Calculations on Ca3InO in #221 with DFT (r2SCAN) yield a net magnetic moment μ of 0.1 Bohr magnetons per atom.
With DFT (r2SCAN), we obtain for Ca8Rh in #225 a net magnetic moment μ of 0.1 Bohr magnetons per atom.
Calculations on Mg2NbVO6 in #146 with r2SCAN+U yield a net magnetic moment μ of 0.0 Bohr magnetons per atom.
With r2SCAN+U, we obtain for Ba2GdPuO6 in #225 a net magnetic moment μ of 0.0 Bohr magnetons per atom.
Calculations on Mg2RuO4 in #91 with DFT (r2SCAN) yield a net magnetic moment μ of 0.0 Bohr magnetons per atom.
With r2SCAN+U, we obtain for CsAcCoO4 in P21/m a net magnetic moment μ of 0.0 Bohr magnetons per atom.
Calculations on SrPb2MnBr8 in #10 with r2SCAN+U+rVV10 yield a net magnetic moment μ of 0.0 Bohr magnetons per atom.
With DFT (r2SCAN), we obtain for Mg2Sc3VS8 in #166 a net magnetic moment μ of 0.0 Bohr magnetons per atom.
With r2SCAN+U, we obtain for Rb3CaCu2F9 in #5 a net magnetic moment μ of 0.0 Bohr magnetons per atom.
Calculations on Li4ScOsO6 in #5 with DFT (r2SCAN) yield a net magnetic moment μ of 0.0 Bohr magnetons per atom.
With DFT (r2SCAN), we obtain for CaYCo in #63 a net magnetic moment μ of 0.0 Bohr magnetons per atom.
With DFT (r2SCAN), we obtain for FePt5Ga2 in #65 a net magnetic moment μ of 0.0 Bohr magnetons per atom.
Calculations on C18H24CuN6O6 in #2 with r2SCAN+rVV10 yield a net magnetic moment μ of 0.0 Bohr magnetons per atom.
With r2SCAN+rVV10, we obtain for CsFe4HC13O13 in Cc a net magnetic moment μ of 0.0 Bohr magnetons per atom.
Calculations on Tl3Cu2NiF9 in #164 with r2SCAN+U yield a net magnetic moment μ of 0.0 Bohr magnetons per atom.
With DFT (r2SCAN), we obtain for V4Fe in #12 a net magnetic moment μ of 0.1 Bohr magnetons per atom.